First-principles data

Sc2Pt3Al in R-3m, No. 166, neutral O interstitial, 24-atom supercell by MS0 → density of electronic states g(E) within roughly 0.4 eV on either side of the Fermi level 0.411 states/eV per atom
Au5Al in P-62m, No. 189, neutral H interstitial, 36-atom supercell by DFT (PBEsol) → largest host-atom relaxation distance 0.266 Å